First-principles data

H2O8Se2Zn(010) slab in P21/c, monoclinic, top layer O (out of 3 O), then Se, 2 O (out of 3 O), O and ZnH, from the bulk band edges by HSE => E_vac − E_VBM 11.01 eV
GaO3V(0001) slab in P63/mmc, hexagonal, top layer a half layer of GaO, then O, from the bulk band edges by r2SCAN+U => E_vac − E_VBM 5.49 eV
HfTi3O8 in P-1, (010) surface, ending in O over O, O, O and Hf, from the bulk band edges by r²SCAN => E_vac − E_VBM 7.65 eV
akimotoite (MgO3Si) in R-3, rhombohedral, (10-11) face, top layer O, then Si, from the bulk band edges by HSE => E_vac − E_VBM 9.82 eV